[optB88-vdW] CaIn2SnBi2 (Pmc21), (0 1 0) face, 10.7 Å film: density of states within about 0.2 eV of the Fermi level = 0.364 states/eV per atom
[GGA-PBEsol] RbHgF2Br (P21/m), (1 1 0) face, 7.8 Å film: calculated band gap = 2.62 eV